Computed values

We ran DFT (r2SCAN) on TlHf3N2 (P63/mmc) and found that its net magnetic moment is 0.00 μB/atom. When WMn3Ni12 (P4/mmm) is calculated with DFT (r2SCAN) (remark: the magnetic order is undecided), the net magnetic moment is 0.00 μB/atom. We ran hybrid DFT (HSE06) on calcium metaborate-I and found that its net magnetic moment is 0.00 μB/atom. We ran DFT (PBEsol) on Co5Ga6 (Immm) and found that its net magnetic moment is 0.00 μB/atom. We ran DFT (r2SCAN) on TiNbSbO6 (Pna21) and found that its net magnetic moment is 0.00 μB/atom. We ran r2SCAN+rVV10 on CoIn3Al8Sb12 (P1) and found that its net magnetic moment is 0.08 μB/atom. We ran DFT (r2SCAN) on Sb3Te2 (P-3m1) and found that its net magnetic moment is 0.00 μB/atom. We ran DFT (r2SCAN) on CaAuAl (Pnma) and found that its net magnetic moment is 0.00 μB/atom.